First-principles data

[ωB97M-V/SMD//B3LYP-D4] GaAs model cluster GaCl₂(H₂O)-AsH₂ at the second intermediate of its gallium–arsenic bond cleavage by H₃PO₄ in aqueous medium, 3 further explicit waters, etchant at 1 mol/L, a path on which the metal first binds the new group; at this point: with the bond whole and a new group other than water on the metal: bond order (Wiberg) of the Ga–As linkage to the departing fragment = 0.75, partial charge on the central Ga from IAO population analysis = 0.86 e, net atomic charge of the leaving As from IAO population analysis = 0.44 e
[ωB97M-V/SMD//B3LYP-D4] third transition state for Ga–As bond cleavage in GaCl₂(H₂O)-AsH₂ (GaAs cluster model) by HCl in water, 3 further explicit waters, etchant at 1 mol/L, its parts already together, a path on which the metal first binds the new group; at this point: Ga-As breaks: bond order (Wiberg) of the Ga–As linkage to the departing fragment = 0.32, partial charge on the central Ga from IAO population analysis = 0.80 e, net atomic charge of the leaving As from IAO population analysis = 0.23 e
[ωB97M-V/SMD//B3LYP-D4] first TS on the Ga–As cleavage pathway for water attack on the GaAs model cluster Ga(OH)₂(H₂O)-AsH₂ in aqueous solution, 1 further explicit water, in pure water, hydrolysis; at this point: 3 H transfers: bond order (Wiberg) of the Ga–As linkage to the departing fragment = 0.77, partial charge on the central Ga from IAO population analysis = 1.14 e, net atomic charge of the leaving As from IAO population analysis = 0.07 e
[ωB97M-V/SMD//B3LYP-D4] third transition state in the aqueous cleavage of the Ga-As bond of Ga(OH)2(H2O)-AsH2 (a cluster model of GaAs) by acetic acid, 3 further explicit waters, etchant at 1 mol/L, a path on which the metal first binds the new group; at this point: Ga-As breaks: bond order (Wiberg) of the Ga–As linkage to the departing fragment = 0.22, partial charge on the central Ga from IAO population analysis = 1.30 e, net atomic charge of the leaving As from IAO population analysis = 0.20 e